A Zn atom (bonded to 4 O; 2.52 Å from the defect) at interstitial H (charge -1; as H on metal; nearest metals Zn at 1.6 Å, In at 2.0 Å, Zn at 2.5 Å, Zn at 2.5 Å and Ga at 3.0 Å) in InGaZnO₄ in the amorphous state was studied in LAK on r²SCAN geometries (remark: such values missed their lab check; a learned potential made the glass; usually not the lowest form at this charge), where its ⁶⁷Zn quadrupolar coupling constant C_Q equals -16.0 MHz.